Task: estimate the r2SCAN+rVV10 result for C4Cl6Ge2O4Ru (P2_1/c) (at 4 GPa).
Answer: theoretical E_g^dir 3.529 eV

Q: What does r2SCAN+D4 give for NaBaLaBr6 (sodium barium lanthanum bromide) (P3) (-1% biaxial strain in the (0001) plane)?
A: The theoretical E_g^dir is 3.657 eV.

Task: estimate the HISS result for BeGePSb (Cc).
Answer: theoretical E_g^dir 1.458 eV and hole eff. mass (directional harmonic avg.) 0.199 m0

Task: estimate the GGA-PBEsol result for pyrite-type PbO2 (Pa-3) (+2% uniaxial strain along [111]) (remark: doubtful: the gap is so narrow that the bands may be crossed or inverted).
Answer: theoretical E_g^dir 0.122 eV